DFT results

[r2SCAN ΔSCF on r2SCAN+rVV10 geometries] α-cristobalite SiO2(101) surface with 4.9 single silanol groups per nm², C atom (in C10H28GeO2SbSi2; bonded to 3 H and Si; one of 6 alike) of the adsorbed product of the step O-Ge(OEt)3* + Sb(SiMe3)3 → O-Ge(OEt)2(Sb(SiMe3)2)* + SiMe3(OEt) (earlier: Ge(OEt)4 binds at O-H and loses OEt as EtOH), adsorbate coverage of 0.61 per nm² (remark: its lab check passed, but had no case like this; the product may have lower forms; less sure, as electrons probably drifted into a level that the hole pulls down): binding energy Eb of the carbon 1s level with respect to the vacuum level of the surface without adsorbates (calibrated to one measured line) = 289.67 eV
[PBEsol ΔSCF on r2SCAN+rVV10 geometries] bare Rh(111) surface, C atom (in C5H7CuO2; bonded to O and 2 C; one of 2 alike) of the adsorbed product of the step Cu(acac)2 → Cu(acac)* + acac*, adsorbate coverage of 1.01 per nm² (remark: its lab check passed, but had no case like this; the product may have lower forms): BE(C 1s) relative to the Fermi edge with single-line experimental calibration = 285.93 eV
[r2SCAN ΔSCF on r2SCAN+rVV10 geometries] Si3N4(0001) (β phase, NH2: 6.0 nm⁻², NH: 6.0 nm⁻²), C atom (in a molecule with no bond to the surface; bonded to O and 3 C; C-O 1.42 Å, C-C 1.53 Å) of intact adsorbed Hf(OtBu)4, adsorbate coverage of 0.67 per nm² (remark: its lab check passed, but had no case like this): binding energy Eb of the carbon 1s level with respect to the vacuum level of the surface without adsorbates (calibrated to one measured line) = 291.68 eV
[PBEsol ΔSCF on r2SCAN+rVV10 geometries] bare W(110) surface, C atom (bonded to 3 H and N; one of 2 alike) of intact adsorbed HNMe2, adsorbate coverage of 0.88 per nm² (remark: its lab check passed, but had no case like this): BE(C 1s) relative to the Fermi edge with single-line experimental calibration = 285.68 eV
[PBEsol ΔSCF on r2SCAN+rVV10 geometries] pristine (-111) facet of m-ZrO2, C atom (in CH3S; bonded to 3 H and S) of reacted MeSH (split into CH3S (on Zr) and H (on O)), adsorbate coverage of 0.75 per nm² (remark: its lab check passed, but had no case like this; other products may be lower): binding energy Eb of the carbon 1s level with respect to the vacuum level of the surface without adsorbates (calibrated to one measured line) = 290.04 eV
[PBEsol ΔSCF on r2SCAN+rVV10 geometries] AlN(10-10) with one OH adsorbed at each top-layer Al site and one H at each top-layer N site, C atom (bonded to 3 H and Al; one of 3 alike) of intact adsorbed AlMe3, adsorbate coverage of 1.08 per nm² (remark: its lab check passed, but had no case like this; the surface is metastable, as it has a lower form): binding energy Eb of the carbon 1s level with respect to the vacuum level of the surface without adsorbates (calibrated to one measured line) = 287.51 eV
[PBEsol ΔSCF on r2SCAN+rVV10 geometries] CH3-terminated Si(111) (one CH3 per surface Si atom), C atom (in C2H4; bonded to 2 H and C, and to Si of the surface) of reacted C2H4 (turned into C3H7 (with CH3 from the slab, on Si)), adsorbate coverage of 0.87 per nm² (remark: other products may be lower): binding energy Eb of the carbon 1s level with respect to the vacuum level of the surface without adsorbates (calibrated to one measured line) = 288.08 eV
[HSE06 ΔSCF on r2SCAN+rVV10 geometries] β-phase Ga2O3 (010) facet with a hydroxyl layer of 5.8 terminally bound and 5.8 bridge-bonded OH per nm², C atom (in C4H10AlO; bonded to H, O and 2 C) of the adsorbed product of the step O-H* + AlMe2(OiPr) → O-AlMe(OiPr)* + CH4, adsorbate coverage of 0.73 per nm² (remark: its lab check passed, but had no case like this; the product may have lower forms): binding energy Eb of the carbon 1s level with respect to the vacuum level of the surface without adsorbates (calibrated to one measured line) = 291.47 eV